First-principles data

trigonal Y₃Sb₂S [P3̄m1, no. 164] | HSE12s | density of states within about 0.2 eV of the Fermi level: 0.255 states/eV per atom
monoclinic Ga₃Al₃P₂As₄ [Pm, no. 6], cadmium dopant on a gallium site (site 1 of 3), doped with 8.33% cadmium | DFT (r2SCAN) | lattice constant a: 5.623 Å | lattice constant b: 3.969 Å | lattice constant c: 11.91 Å | mean distance from the doped site to its 4 nearest neighbours: 2.559 Å | change in volume per atom: 0.843 %
trigonal Y₃CuGa₂Al₃ [P31m, no. 157], neutral aluminum vacancy, relative to the pure elements, supercell of 27 atoms | DFT (PBEsol) | formation energy: 1.92 eV
tetragonal Ba₂Sr₂P₂O [I4/mmm, no. 139] | DFT (r2SCAN) | hole mass (harmonic mean over directions): 0.357 m_e
Zr3TiSb2As2 [P3m1] | DFT (r2SCAN) | lattice constant a: 3.889 Å | lattice constant c: 13.18 Å
WRh8 [I4/mmm], (110) surface, 11.4 Å film | rev-vdW-DF2 | density of states within about 0.2 eV of the Fermi level: 1.187 states/eV per atom
In2Ga2As3Sb [Fmm2], Ge substituting for Sb, 1 in 4 | DFT (r2SCAN) | calculated gap between filled and empty levels: 0.000 eV
orthorhombic RhSi₂ [Cmce, no. 64], neutral silicon interstitial, 48-site supercell, μ_Si at the Si-rich limit | hybrid DFT (HSE06) (remark: doubtful: it includes the strain energy of another functional's geometry) | formation energy: 1.59 eV
tetragonal Ta₅Nb₄Pt [P4/mmm, no. 123], (101) facet, 9.6 Å thick film | OFR2 (remark: doubtful: it includes the strain energy of another functional's geometry) | surface energy: 2.70 J/m2
orthorhombic ScAgSnS₄ [Imma, no. 74] | DFT (PBEsol) | shear modulus (Hill average): 23.28 GPa | Young's modulus (Hill average): 63.23 GPa | Poisson's ratio (Hill average): 0.358 | longitudinal speed of sound in a polycrystal: 4.901 km/s | transverse speed of sound in a polycrystal: 2.304 km/s | elastic Debye temperature: 277.1 K
hexagonal CaPt₃B [P6̄m2, no. 187], neutral platinum-on-boron antisite, 30 atoms per supercell | r2SCAN+SOC | density of states within about 0.4 eV of the Fermi level: 0.315 states/eV per atom
K2PtSb2 [Cmcm], (010) surface, 14.5 Å film | hybrid DFT (HSE06) | mean distance to the nearest neighbour: 2.964 Å | distance between the film's outermost nuclei: 12.66 Å | shortest distance between two atoms: 2.672 Å
IrCoAl2 [P4/mmm] | DFT (PBEsol) | density of states within about 0.2 eV of the Fermi level: 0.289 states/eV per atom | spin polarisation near the Fermi level: 25.28 % | largest spin moment on one atom: 0.293 μB
IrSi [P21/c] | BEEF-vdW (remark: doubtful: it includes the strain energy of another functional's geometry) | formation energy: -0.61 eV/atom; vs experiment: IrSi (Pnma): formation enthalpy = -134 kJ/mol (298 K)
monoclinic MgCd₄Zn₃S₈ [Cm, no. 8], neutral zinc-on-cadmium antisite (site 3 of 4), relative to the pure elements, supercell of 32 atoms | DFT-LDA (remark: doubtful: it includes the strain energy of another functional's geometry) | formation energy: -0.32 eV
rhombohedral Cs₅CuBi₂ [R3̄m, no. 166] | MACE-MPA-0 (machine-learned potential) | lowest optical phonon at the zone centre (negative if imaginary): 20.34 cm⁻¹
YAgAl [P31m], neutral Al interstitial, 54-atom cell | hybrid DFT (HSE06) | density of states within about 0.4 eV of the Fermi level: 0.427 states/eV per atom
CaPtAl, (100)-oriented film, ~7 Å thick, outermost Al replaced by Si | DFT (PBEsol) | mean distance to the nearest neighbour: 2.565 Å | height between the outermost atoms: 6.075 Å | distance from a replaced site to the nearest atom of the rest of the film: 2.344 Å
monoclinic Gd₂Ge₂O₇ [C2/m, no. 12], (110) facet, 5.5 Å thick film | HSEsol | electron affinity: 2.60 eV
orthorhombic MgHf₂O₅ [Cmcm, no. 63], (010) facet, 10.3 Å thick film | DFT (r2SCAN) | surface energy: 1.94 J/m2
rhombohedral Ge₃Te₄ [R3̄m, no. 166], two-dimensional crystal, 1 layer thick | hybrid DFT (HSE06) (remark: doubtful) | work function: 4.94 eV
orthorhombic Fr₄RbBr₅ [Immm, no. 71], (100) facet, 10.2 Å thick film | hybrid DFT (HSE06) | calculated smallest direct gap: 4.573 eV
cubic ScAgCuIn [F4̄3m, no. 216], (110) facet, 9.2 Å thick film | AM05 (remark: doubtful: it includes the strain energy of another functional's geometry) | surface energy: 1.44 J/m2
tetragonal Ca₂Pt₄CuGe₃ [P4̄m2, no. 115], neutral copper-on-germanium antisite (4-fold site), 30 atoms per supercell | hybrid DFT (HSE06) | density of states within about 0.4 eV of the Fermi level: 0.372 states/eV per atom